GLLB-SC gives Au₂Cs₄AsP (space group Amm2) (-1.6% [100] uniaxial strain) a directional harmonic mean hole mass ⟨1/mh*⟩⁻¹ of 1.214 mₑ.
PBEsol gives Ga₂Te₅ (digallium pentatelluride) (space group I4/m) (shear strain of +2.25% between the [001] and [100] directions) (remark: doubtful) a directional harmonic mean hole mass ⟨1/mh*⟩⁻¹ of 0.289 mₑ.
vdW-DF2 predicts that beta-aluminium titanate (space group Cmcm) (+2% [001] uniaxial strain) has a directional harmonic mean hole mass ⟨1/mh*⟩⁻¹ of 1.108 mₑ.
BEEF-vdW predicts that N (nitrogen) (space group C2/c) (remark: doubtful) has a directional harmonic mean hole mass ⟨1/mh*⟩⁻¹ of 5.201 mₑ.